Simulation summary

crystal  system  method  remark  final-state energy with products adsorbed, relative to reactants at infinite separation [eV]  ΔE_rxn (separated reactants → separated products) [eV]  reaction energy from the separated reactants to the separated products, with the surface annealed [eV]  by-product desorption energy [eV]
methylated amorphous SiO2 (a model of SiOCH), with 2.8 Si-CH3 and 1.4 OH per nm²  reaction O-H* + Mo(MeCp)(CO)2(NO) → O-Mo(CO)2(NO)* + MeCpH (Mo(MeCp)(CO)2(NO) = dicarbonyl(methylcyclopentadienyl)(nitrosyl)molybdenum), 1.45 nm² cell  ωB97M-V//r²SCAN+rVV10  not checked against measurements; one patch of a glass that a learned potential made; the slab may have a lower form  0.03  1.25  1.07  1.22